| formula | space group | case | method | result |
|---|---|---|---|---|
| AlTaSi | P2₁/m, no. 11 | biaxial ε_∥ = +1.5%, (010) plane | BEEF-vdW | computed bandgap 0.00 eV |
| PdPtRhCr | P4mm, no. 99 | - | r2SCAN | average DOS within approximately ±0.4 eV of the Fermi level 0.819 states/eV per atom; highest spin magnetic moment among all atomic sites 2.789 μ_B |